Computed values

Pd$_{Al}$ in alpha-aluminium oxide (μ$_{tot}$(q = 0) = 1 μB, μ$_{tot}$(q = -1) = 2 μB) was studied in HSE (remark: the carrier changes its orbital on the way; from an extrapolated curve; such barriers missed their lab check, and real ones can be far lower), where its classical capture barrier from the configuration-coordinate curves (hole capture at charge -1) equals 0.88 eV.
Within HSE, Si$_{i}$ in beta-silicon nitride (space group P6$_{3}$/m, #176) (most stable geometry for each charge state) (remark: not checked against measurements) is found to have a lowest principal value of the elastic dipole (positive if it expands the crystal) (charge +2, Fermi level at the valence band top) of -0.8 eV, a middle principal value of the elastic dipole (positive if it expands the crystal) (charge +2, Fermi level at the valence band top) of 9.1 eV and a highest principal value of the elastic dipole (positive if it expands the crystal) (charge +2, Fermi level at the valence band top) of 11.1 eV.